First-principles data

G0W0@r2SCAN + r2SCAN relaxation energies run on 4H-SiC (P63mc), K on C's site, on the 2b site with 4 Si neighbours at a mean 1.88 Å (remark: a lower state may be missing; an unsure finite-size correction; the host's gap may be too narrow; not converged with the cell's size; not checked against measurements) finished: (+4/+5) CTL above the VBM = 0.48 eV
transition-state theory on ωB97M-V//PBE0-D3(BJ) run on gas-phase reaction RuCp2 + HF → RuCpF + CpH (remark: not checked against measurements; the saddle lies below the separated products; the barrier from the reactants' complex may be much higher) finished: lg(k′/s⁻¹) at 200 °C and 100 Pa coreactant partial pressure, pseudo-first-order = -17.5, lg(k′/s⁻¹) at 300 °C and 100 Pa coreactant partial pressure, pseudo-first-order = -12.8, lg(k′/s⁻¹) at 400 °C and 100 Pa coreactant partial pressure, pseudo-first-order = -10.0